First-principles data

Mg2AlIn3S8 (magnesium aluminum indium sulfide) in R-3m, No. 166
functional: RPBE
volume: 23.0 Å³ per atom

TiFeB2 (titanium iron boride) in Pmn21, No. 31, Fe_Ti^{×}, relative to the pure elements, supercell of 32 atoms
functional: PBE
remark: not the ground state
formation energy: 1.41 eV